Simulation summary

Within DFT (PBEsol), orthorhombic CdHgAs4 in P222_1, No. 17 (2/2 superlattice) is found to have an E_f of 0.01 eV/atom.